DFT results

| Compound | Symmetry | Case | Theory | Remark | Result |
|---|---|---|---|---|---|
| monoclinic hafnium dioxide | - | Au_Hf center, total magnetic moment 0 μB for q = -3 and 1 μB for q = -4 | r²SCAN | it has rearranged away from the named sites; one charge is never the lowest (negative U); from an extrapolated curve; such barriers missed their lab check, and real ones can be far lower | activation barrier for capture of an electron at charge -3, Marcus model 0.40 eV |
| zinc-blende Si₀.₅Ge₀.₅ | - | Cd_Si center, alloy with ordered site occupancy, spin-only moment 2 μ_B at charge state 0, 1 μ_B at charge state -1 | HSE | the spin is unsure; from an extrapolated curve; such barriers missed their lab check, and real ones can be far lower | activation barrier for capture of an electron at charge 0, Marcus model 1.38 eV; classical thermal barrier for hole capture from the 1D configuration-coordinate model, starting charge state -1 0.21 eV; Marcus barrier for hole capture in charge state -1 0.10 eV |
| β-trisilicon tetranitride | - | B_Si–Hᵢ, total magnetic moment 0 μB for q = 0 and 1 μB for q = -1, metastable configuration at q = 0 | DD-r2SCAN | a lower electronic state was found; one charge is never the lowest (negative U); the carrier changes its orbital on the way; one vibration describes it poorly; from an extrapolated curve; such barriers missed their lab check, and real ones can be far lower | activation barrier for capture of an electron at charge 0, Marcus model 0.28 eV; Marcus barrier for hole capture in charge state -1 0.15 eV |
| α-aluminium oxide | R-3c, No. 167 | V_Al center, total magnetic moment 2 μB for q = -1 and 1 μB for q = -2, metastable configuration at q = -1 | r²SCAN | less sure for a partly filled level; such barriers missed their lab check, and real ones can be far lower | Marcus barrier for hole capture in charge state -2 0.07 eV |
| beta-Ga2O3 | C2/m | C on O's site, on the O site with 3 Ga neighbours at a mean 1.91 Å, net spin 0 μB at charge +4 and 1 μB at charge +3, in a metastable form at charge +4 | HSE | it has rearranged away from the named sites; one charge is never the lowest (negative U); an unsure charge correction; such barriers missed their lab check, and real ones can be far lower | activation barrier for capture of an electron at charge +4, Marcus model 0.03 eV |
| α-quartz silicon(IV) oxide | P3₂21, No. 154 | Sn_Si–V_O, total magnetic moment 0 μB for q = +2 and 1 μB for q = +1 | r²SCAN | it has rearranged away from the named sites; one charge is never the lowest (negative U); an unsure charge correction; other motions may carry the capture; one vibration describes it poorly; such barriers missed their lab check, and real ones can be far lower | activation barrier for capture of an electron at charge +2, Marcus model 1.04 eV |
| diamond cubic Si | Fd-3m | interstitial Mo, net spin 1 μB at charge +1 and 0 μB at charge 0 | r²SCAN | the carrier changes its orbital on the way; such barriers missed their lab check, and real ones can be far lower | activation barrier for capture of an electron at charge +1, Marcus model 1.58 eV; Marcus barrier for hole capture in charge state 0 0.00 eV |
| wurtzite gallium mononitride | - | Rh_Ga center, total magnetic moment 1 μB for q = +1 and 2 μB for q = 0 | HSE | such barriers missed their lab check, and real ones can be far lower | activation barrier for capture of an electron at charge +1, Marcus model 0.57 eV; Marcus barrier for hole capture in charge state 0 0.28 eV |